DFT results

V_O–2F complex near the interface of a-HfO2 on a-InGaZnO4, distance from interface 1 into the amorphous InGaZnO4: 0.8 Å
functional: HSE06
remark: one site in one model
net spin moment of the cell at charge 0: 0.00 μ_B

InGaZnO4 (amorphous, quench rate = 270 K/ps), H atom (of a hydroxyl; nearest O at 0.978 and 1.89 Å; its O has In at 2.15 Å (which has 5 O), In at 2.18 Å (6 O), In at 2.43 Å (7 O)) at interstitial H (charge +1; as a hydroxyl; nearest metals In at 2.6 Å, In at 2.7 Å, In at 2.8 Å, Ga at 2.8 Å and Zn at 2.9 Å)
functional: r²SCAN
remark: such values missed their lab check, which had only other elements; a learned potential made the glass; includes a lasting rearrangement of the glass
²H quadrupole coupling C_Q (eQV_zz/h): 0.256 MHz
quadrupole asymmetry parameter η: 0.04

OH-covered wurtzite CoO(0001) (5.7 bridging OH/nm²) as a model for the native oxide on Co, tetrakis(dimethylamido)hafnium adsorbed on a full inhibitor layer of acetic acid (bound by AcOH + OH* → C2H3O2* + H2O; 5.7 per nm²), slab cell with a surface area of 1.40 nm²
functional: transition-state theory on optB88-vdW//r2SCAN+rVV10
remark: not checked against measurements; this method nearly closes the oxide's gap; with estimated vibrations
log10 of the rate constant for non-dissociative desorption in s⁻¹ at 150 °C: 11.6
log10 of the rate constant for non-dissociative desorption in s⁻¹ at 250 °C: 13.0

clean (100) surface of TiN, reaction [C4H12NSi]* + Hf(NMe2)4 → NMe2* + [C4H12NSi]Hf(NMe2)3* (Hf(NMe2)4 = tetrakis(dimethylamido)hafnium) at a full inhibitor layer of bis(dimethylamino)dimethylsilane (bound by SiMe2(NMe2)2 → SiC4H12N* + C2H6N*; 1.1 per nm²), 1.78 nm² surface unit cell, gas-phase pressure of 10 Pa
functional: transition-state theory on r2SCAN+rVV10
remark: not checked against measurements; a higher saddle may lie on the way; an unconfirmed saddle; other bonds change too; with estimated vibrations
Ea(from adsorbed state, 250 °C) in the Arrhenius rate law: 2.52 eV
log10 of the frequency factor for reaction of the adsorbed molecule in s⁻¹ at 250 °C: 7.8
decadic logarithm of the rate coefficient in s⁻¹ for reaction out of the adsorbed state at 250 °C: -16.5
decadic logarithm of the reverse reaction rate constant, k in s⁻¹, at 250 °C: 4.4
log10(forward TOF / s⁻¹) at 250 °C, without the back reaction: -24.3

unsupported 16-cation-layer Hf0.5Zr0.5O2 (100) slab cleaved from the tetragonal P42/nmc phase, indexed with a = 3.6 Å, b = 3.6 Å, c = 5.2 Å, alternating Hf/Zr layers, no adsorbates
functional: r2SCAN+rVV10
remark: not checked against measurements
interlayer separation Δz between cation planes 1 and 2 (plane 1 at the surface, two-face average): 1.199 Å
interlayer separation Δz between cation planes 2 and 3 (plane 1 at the surface, two-face average): 2.386 Å
interlayer separation Δz between cation planes 3 and 4 (plane 1 at the surface, two-face average): 1.454 Å
interlayer separation Δz between cation planes 4 and 5 (plane 1 at the surface, two-face average): 2.064 Å
interlayer separation Δz between cation planes 5 and 6 (plane 1 at the surface, two-face average): 1.629 Å
interlayer separation Δz between cation planes 6 and 7 (plane 1 at the surface, two-face average): 1.909 Å

a-SiO2 (4.1 Si-CH3/nm²), Al atom (bonded to 3 C, and to O of the surface) of intact adsorbed AlMe3, at a coverage of 0.69/nm²
functional: HSE06 ΔSCF on r2SCAN+rVV10 geometries
remark: not checked against measurements; one small patch, and a learned potential made the glass; at best metastable, as a reacted form is lower
ΔBE(Al 2p3/2) vs. Al bonded to 3 C in AlMe3(g): -2.07 eV

wurtzite-structure AlN with 16.7% of its cation sites occupied by B, zero stress, one Al40B8N48 SQS supercell, best unconstrained minimum-energy path found for switching 48 f.u.
functional: r²SCAN
remark: not checked against measurements
energy barrier for polarization reversal: 77.7 meV per formula unit

ZnEt2 adsorbed on fluorinated bixbyite In2O3(111), with 3.4 bridging F per nm², molecularly adsorbed at 0.56 per nm²
functional: r2SCAN+rVV10
remark: at best metastable, as a reacted form is lower in r2SCAN+rVV10; a bond of the surface opens
net QTAIM charge of the adsorbate: 0.19 e
vacuum level shift ΔE_vac due to adsorption: -0.35 eV

cubic Cu [Fm-3m], free-standing 1.24 nm thick (111) film, 6 atomic layers thick, top surface covered by an ordered oxygen overlayer at 9 atoms nm⁻²
functional: PBEsol on rescaled r2SCAN geometries
remark: this method missed its lab check on elements' work functions
(Φ_top + Φ_bottom)/2: 5.74 eV

OH-terminated amorphous TiO2 (4.1 OH nm⁻²), bis(ethylcyclopentadienyl)ruthenium adsorbed on a full inhibitor layer of acetic acid (bound by AcOH + OH* → C2H3O2* + H2O; 4.1 per nm²), slab cell with a surface area of 1.46 nm²
functional: optB88-vdW//r2SCAN+rVV10
remark: not checked against measurements; one patch of a glass that a learned potential made
energy of molecular adsorption, with negative values meaning bound: -1.27 eV

tetragonal yttrium gold silicide (YAu2Si2) [I4/mmm]
functional: HSE06
remark: not checked against measurements
ρλ along the a axis at constant λ: 18.8 ×10⁻¹⁶ Ω m²
ρ₀λ product along c (constant mean free path approximation): 16.7 ×10⁻¹⁶ Ω m²
product of bulk resistivity and electron mean free path, averaged over current directions, with constant mean free path: 18.0 ×10⁻¹⁶ Ω m²

inward N diffusion at Mo(110), initial state: most stable subsurface site down to 2.15 Å, final state: most stable site 2.15–4.3 Å deep, moving atom: the most weakly adsorbed of 6 N per cell (10.7 nm⁻²), others remain adsorbed
functional: BEEF-vdW on rescaled rev-vdW-DF2 geometries
remark: not checked against measurements
energy barrier for the entire pathway, neglecting zero-point vibrational energy: 1.74 eV

hydroxylated m-HfO2(001), OH_br density = 7.6 nm⁻² (br = bridging), reaction O-H* + Si2Cl6 → O-Si(SiCl3)Cl2* + HCl (first ligand exchange; SiCl3 = trichlorosilyl), lateral cell area of 1.06 nm²
functional: HSE06-D3(BJ)//r2SCAN+rVV10
remark: not checked against measurements; other bonds change too
overall reaction energy, from separated reactants to separated products: -1.95 eV
E(adsorbed products) − E(separated reactants), before desorption: -2.04 eV
desorption energy E_des (gaseous product): 0.10 eV

reorganized amorphous Al2O3 surface with F after removal of 1.8 O/nm² and addition of 2 F in place of each, A = 1.11 nm² per surface cell
functional: r2SCAN+rVV10
remark: a rebuilt layer, which a real surface needn't reach; one patch of a glass that a learned potential made
mean net atomic charge (Bader) before modification, surface Al that gains 1 added F neighbors: 2.60 e
post-modification mean Bader charge of surface Al bound to 1 added F: 2.61 e
avg. length of intact Al–F/Al–O back bonds, before modification, surface Al binding 1 added F: 1.827 Å
modified-surface average length of uncleaved back bonds to fluorine and oxygen, for surface aluminum bound to 1 of the introduced fluorine atoms: 1.811 Å

(-111) crystal plane of beta-phase ZrF4, as a surface, reaction Zr* + F* + Sn(acac)2(g) → Zr(acac)* + SnF(acac)(g) at a top Zr atom (originally bonded to 6 F), A = 1.80 nm² per surface cell
functional: ωB97M-V//r2SCAN+rVV10
remark: not checked against measurements
reaction energy of the ligand uptake step: -0.63 eV

Si28B6P4O75 glass (a borophosphosilicate with Si, B and P in the atomic proportions 14:3:2), reaction B-O + H2 → B-H + H-O of one molecule with one B-O bond, B–O scission at a site chosen as representative, 1.35 Å bond, target B bound to 3 O, leaving-group O shared by 1 B and 1 Si with a bridging angle of 149°
functional: r2SCAN on r2SCAN+rVV10 geometries
remark: the same calculation in r2SCAN+rVV10 missed its lab check on reaction energies; the glass is a bond-switching model; the attacked bond doesn't fully break
reaction energy relative to the gas-phase molecule and the pristine glass (negative = exothermic): 0.82 eV